Computed values

| crystal | case | functional | remark | quadrupole coupling C_Q of ¹⁷O [MHz] |
|---|---|---|---|---|
| low-density amorphous InGaZnO<sub>4</sub> (4.75 g/cm³) | O atom (bonded to 2 In and 1 Ga; 2.99 Å from the defect) at an O vacancy holding one H (charge -1; as H on metal; the missing O was bonded to 2 In and 1 Zn; nearest metals Zn at 1.8 Å, In at 2.3 Å, In at 2.3 Å, Ga at 3.2 Å and Ga at 3.7 Å) | HSE06 on r²SCAN geometries | such values missed their lab check; a learned potential made the glass; metals trap two of the electrons, and in HSE06 such forms are almost never as stable as charge +1 | 5.76 |